Computed values

When C26H8F2N4S4 in P-1 is calculated with r2SCAN+rVV10, the distance between the nearest carbon and hydrogen atoms is 1.08 Å, the distance between the nearest carbon and nitrogen atoms is 1.16 Å, the distance between the nearest carbon and fluorine atoms is 1.33 Å, the distance between nearest carbon atoms is 1.35 Å and the distance between the nearest carbon and sulfur atoms is 1.72 Å.

We ran r²SCAN on LaPd3S4 in Pm-3n and found that its average Bader volume per La atom is 19.1 Å³, its average Bader volume per Pd atom is 18.7 Å³ and its average Bader volume per S atom is 19.9 Å³.

We ran r²SCAN on Mg3NiIn in C2/m and found that its Ni 3d orbital occupancy per atom is 9.1, its mean energy of the filled nickel 3d states measured from the Fermi level is -1.74 eV, its In 5s orbital occupancy per atom is 1.5, its mean energy of the filled indium 5s states measured from the Fermi level is -5.63 eV, its In 5p orbital occupancy per atom is 3.1 and its mean energy of the filled indium 5p states measured from the Fermi level is -2.62 eV.

When GdAlCl6 in C2 is calculated with HSE06, the computed E_gap is 5.58 eV.

When Sc2MgRuC in P4/mmm is calculated with r²SCAN, the σ_abs/V for a small spherical nanoparticle in water at λ = 400–700 nm is 17 μm²/μm³ and the σ_abs/V for a small spherical nanoparticle in water at λ = 700–1350 nm is 3.9 μm²/μm³.

When SrFePuO6 in P-31c is calculated with r2SCAN+U, the effective mass of electrons is 17.00 m_e.

We ran r²SCAN on LaScPt2Ga2 in P-3m1 (remark: metallic, and in good metals electrons carry most of the heat) and found that its electronic thermal conductivity LσT at 300 K (Wiedemann–Franz) is 20 W/m-K, its B/G is 3.47, its speed of longitudinal sound waves is 3.95 km s⁻¹, its transverse elastic wave velocity vt is 1.80 km s⁻¹, its average speed of sound is 2.03 km s⁻¹, its Debye temperature θD is 223 K and its minimum lattice thermal conductivity is 0.57 W/m-K.

We ran r²SCAN on SmPdPb in P-62m and found that its distance between the nearest palladium and lead atoms is 2.86 Å and its distance between the nearest samarium and palladium atoms is 3.10 Å.

We ran r²SCAN on KYMo2O8 in Pbcn and found that its conduction-band density-of-states effective mass is 3.8 m_e, its effective density of states for electrons at T = 300 K is 1.9e+20 cm⁻³, its energy offset of the second conduction band from the first is 0.00 eV, its hole mass is 3.8 m_e, its density-of-states mass md* for holes is 6.5 m_e and its valence band effective density of states Nv at 300 K is 4.1e+20 cm⁻³.

When NbIr4Zn3 in P4/mmm is calculated with r²SCAN, the ΔEf is -0.43 eV per atom.

We ran r2SCAN+rVV10 on LaMg3Sb3 in R-3 and found that its compression modulus is 43 GPa.

When GeSiCl in P-3m1 is calculated with r2SCAN+rVV10 shifted to the HSE06 gap, the computed absorption onset energy minus bandgap is 0.50 eV, the photon energy hν at the 10 per micron onset of direct absorption is 3.02 eV, the 589 nm absorption coefficient due to k-conserving transitions is 0.11 per μm and the ideal solar cell efficiency η (thickness L = 0.5 μm, direct absorption) is 13.3 %.

We ran r2SCAN+rVV10 on Ba2SnS5 in P2_1/c and found that its band-gap shift per unit pressure is -29.0 meV/GPa, its computed dE_g/d ln V is 1.04 eV, its computed direct-gap volume deformation potential aV is 0.83 eV and its bulk modulus is 35.9 GPa.

When AmIrIn in P-62m is calculated with r²SCAN, the average net Bader charge per Am atom is 1.21 e, the average net Bader charge per Ir atom is -1.52 e and the average net Bader charge per In atom is 0.31 e.

We ran r²SCAN on Zn8Al in I4/mmm and found that its ΔEf is 0.03 eV per atom.

We ran r²SCAN on Pd6SnSb2 in P-62m and found that its absorptive part of the interband relative permittivity at 0.5 eV is 67, its absorptive part of the interband relative permittivity at 0.75 eV is 52, its absorptive part of the interband relative permittivity at 1 eV is 30, its absorptive part of the interband relative permittivity at 1.25 eV is 26, its absorptive part of the interband relative permittivity at 1.5 eV is 21 and its absorptive part of the interband relative permittivity at 2 eV is 17.